First-principles data

Task: estimate the scalar-relativistic r2SCAN result for an isolated pair of neutral Ca and Cu atoms (lowest electronic state found, classical scattering by the repulsive part of the potential, Ca striking Cu at rest, by laboratory energy) (remark: not checked against measurements).
Answer: nuclear stopping cross section at 163 eV 247 eV Å², nuclear stopping cross section at 489 eV 440 eV Å², nuclear stopping cross section at 1631 eV 783 eV Å² and nuclear stopping cross section at 4892 eV 1170 eV Å²

Task: estimate the scalar-relativistic r2SCAN result for a neutral Cl atom interacting with a neutral Sn atom in vacuum (classical trajectories on the repulsive branch of the lowest potential curve found, Cl impinging on stationary Sn, laboratory impact energy) (remark: not checked against measurements).
Answer: nuclear stopping cross section at 130 eV 199 eV Å², nuclear stopping cross section at 390 eV 355 eV Å², nuclear stopping cross section at 1299 eV 619 eV Å² and nuclear stopping cross section at 3896 eV 901 eV Å²

Q: What does scalar-relativistic r2SCAN give for an isolated pair of neutral Fe and Ni atoms (lowest electronic state found, classical scattering by the repulsive part of the potential, Fe striking Ni at rest, by laboratory energy) (remark: not checked against measurements)?
A: The nuclear stopping cross section at 195 eV is 301 eV Å², the nuclear stopping cross section at 585 eV is 563 eV Å², the nuclear stopping cross section at 1951 eV is 1020 eV Å² and the nuclear stopping cross section at 5854 eV is 1630 eV Å².

Q: What does scalar-relativistic r2SCAN give for a neutral K atom interacting with a neutral Ba atom in vacuum (classical trajectories on the repulsive branch of the lowest potential curve found, K impinging on stationary Ba, laboratory impact energy) (remark: not checked against measurements)?
A: The nuclear stopping cross section at 128 eV is 230 eV Å², the nuclear stopping cross section at 385 eV is 398 eV Å², the nuclear stopping cross section at 1285 eV is 649 eV Å² and the nuclear stopping cross section at 3854 eV is 960 eV Å².